Formula & Symmetry & System & Theory & Remark & Result & expt. \\
\hline
SrSn₅Te₆ & C2/m, #12 & - & hybrid DFT (HSE06) & - & theoretical band gap Eg 0.74 eV & - \\
TaWIr₆ & P6̄m2, #187 & - & DFT-PBEsol & - & mean atomic volume 14.5 Å³/atom & - \\
K₂NaLaF₆ & I4/m, #87 & under biaxial strain of -1.5% in the (001) plane & DFT-PBEsol & - & mean atomic volume 17.3 Å³/atom & - \\
Ir₁₂FeCo₂ & I4/m, #87 & - & MS0 & - & mean density of states in a window of roughly ±0.4 eV centred on EF 0.843 states/eV per atom; electron spin polarization in an energy window around EF 5.11 %; largest on-site spin moment 3.059 Bohr magnetons & - \\
ScHfGa₄ & F4̄3m, #216 & - & DFT-PBEsol & - & mean density of states in a window of roughly ±0.2 eV centred on EF 0.364 states/eV per atom; polycrystalline shear modulus in the Voigt-Reuss-Hill approximation 74.80 GPa; E_VRH 183.3 GPa; single-crystal elastic constant C11 222.0 GPa; single-crystal elastic constant C12 55.64 GPa; single-crystal elastic constant C44 69.69 GPa & - \\
Ta₃Mo₂CN₄ & P3m1, #156 & - & BEEF-vdW & - & heat of formation -0.68 eV per atom & - \\
CaS₂C₂O₆F₆ & R3̄, #148 & under biaxial strain of +2.4% in the (0001) plane & r2SCAN+D3(BJ) & doubtful: the pseudopotential, basis or grid may have caused an error & elastic strain energy -0.695 meV per atom; mean in-plane stress (negative in compression) 0.201 GPa & - \\
C₃₀H₁₈ & P2₁/c, #14 & under 2 GPa & DFT (LDA) & - & hole effective mass (harmonic mean over directions) 1.064 m_0 & - \\
Ge3Si2C & P3m1 & -2% biaxial strain in the (10-10) plane & DFT (r2SCAN) & - & mean density of states in a window of roughly ±0.4 eV centred on EF 0.106 states/eV per atom; elastic strain energy 10.54 meV per atom; mean in-plane stress (negative in compression) -4.723 GPa & - \\
CaF2-type iron disilicide & - & under biaxial strain of +1% in the (111) plane & vdW-DF-cx & - & theoretical band gap Eg 0.00 eV & FeSi2 (β, Cmce): band gap = 0.83 eV (single crystal, indirect, p-type, extrapolated to 0 K, exciton binding energy of 12.6 meV assumed, optical absorption) \\
D019 WCo₃ & P6₃/mmc, #194 & spin polarization neglected & LDA (VWN) & doubtful: the smearing may have much effect on the result & mean density of states in a window of roughly ±0.2 eV centred on EF 1.003 states/eV per atom & - \\
Pb₂SnZnTe₄ & Pm, #6 & - & DFT-PBEsol & - & hole effective mass (harmonic mean over directions) 0.313 m_0; median optical transition energy 2.585 eV & - \\